We ran PBEsol ΔSCF on r2SCAN+rVV10 geometries on a surface W atom (bonded to 2 O and 10 W, and to C of the adsorbate; 1.1 Å below the adsorbate-free surface's top heavy atom) beside the adsorbed product of the step InMe3 → InMe2* + Me* on p(2×1)-O/W(110) (0.5 ML, threefold hollow) (surface concentration Γ = 0.88 nm⁻²) (remark: its lab check passed, but had no case like this; the product may have lower forms) and found that its core-level W 4f7/2 binding energy (from the Fermi level, calibrated to one measured line) is 31.84 eV and its core-level W 4f7/2 binding-energy shift (relative to the substrate's own line) is 0.44 eV.